Computed values

1. xenotime YPO<sub>4</sub>: derived from r2SCAN and from diffusion Monte Carlo on cohesion (with LDA's fixed nodes) E<sub>coh</sub>/V (DMC) 0.546 eV/Å³
2. Zr<sub>3</sub>Ca<sub>2</sub>O<sub>8</sub> in C2/m: derived from r2SCAN and from diffusion Monte Carlo on cohesion (with LDA's fixed nodes) E<sub>coh</sub>/V (DMC) 0.488 eV/Å³
3. β-BaB<sub>4</sub>O<sub>7</sub>: derived from r2SCAN and from diffusion Monte Carlo on cohesion (with LDA's fixed nodes) E<sub>coh</sub>/V (DMC) 0.749 eV/Å³
4. beta-BBO (BaB<sub>2</sub>O<sub>4</sub>): derived from r2SCAN and from diffusion Monte Carlo on cohesion (with LDA's fixed nodes) E<sub>coh</sub>/V (DMC) 0.472 eV/Å³
5. Zr<sub>2</sub>MgO<sub>5</sub> in Cmcm: derived from r2SCAN and from diffusion Monte Carlo on cohesion (with LDA's fixed nodes) E<sub>coh</sub>/V (DMC) 0.516 eV/Å³
6. MgB<sub>2</sub>O<sub>4</sub> in C2/c: derived from r2SCAN and from diffusion Monte Carlo on cohesion (with LDA's fixed nodes) E<sub>coh</sub>/V (DMC) 0.810 eV/Å³
7. SiTeS in C2/m: derived from r2SCAN and from diffusion Monte Carlo on cohesion (with LDA's fixed nodes) E<sub>coh</sub>/V (DMC) 0.115 eV/Å³